Simulation summary

Ti7AlN2 in Fm-3m, no. 225
functional: HSE06
calculated Eg: 0.0 eV